[mBEEF] Ta3MoAs3P [Cm] (remark: doubtful: it includes the strain energy of another functional's geometry): E_f = -0.55 eV atom⁻¹
[MACE-MPA-0 (machine-learned potential)] Cd2Al3InO8 [R-3m]: E_f = -2.31 eV atom⁻¹
[r2SCAN] In2BiO5 [#15]: E_f = -1.46 eV atom⁻¹
[rVV10] ScSb5Se6Te3 [#8]: E_f = -0.44 eV atom⁻¹
[TM] Ag3SeF2 [#71] (remark: doubtful: it includes the strain energy of another functional's geometry): E_f = -0.72 eV atom⁻¹
[PBEsol] Ba2Cu3VS6 [#15]: E_f = -1.13 eV atom⁻¹
[HSE06] InGa3AsPSb2 [#24]: E_f = -0.30 eV atom⁻¹
[r2SCAN+SOC] Ta2Ru3Al [#123] (remark: doubtful: it includes the strain energy of another functional's geometry): E_f = -0.61 eV atom⁻¹